## triclinic RbKPbSnBr2Cl4 (P-1), (01-1) surface plane
r2SCAN+rVV10 results
specific surface energy: 0.26 J/m2

## cubic nickel oxide Ni7O8 (Fm-3m)
HSE06 results
volume per atom: 9.5 Å³/atom

## Mg21O20 (Pmmm)
r2SCAN results
bulk modulus: 70 GPa

## tetragonal CuInGeSe4 (I-4)
r2SCAN+rVV10 results
G-modulus: 20 GPa
E-modulus: 52 GPa

## monoclinic BaGeO3 (P2_1)
r2SCAN results
total magnetic moment per atom: 0.00 μB per atom

## triclinic lithium uranium molybdenum oxide Li2UMo2O10 (P-1)
r2SCAN results
total magnetic moment per atom: 0.00 μB per atom

## tetragonal BiOBr (P4/nmm)
r2SCAN+D4 results
total magnetic moment per atom: 0.00 μB per atom

## trigonal Mg5Zn2As2Te4 (P-3m1)
r2SCAN+rVV10 results
E_form: -0.78 eV atom⁻¹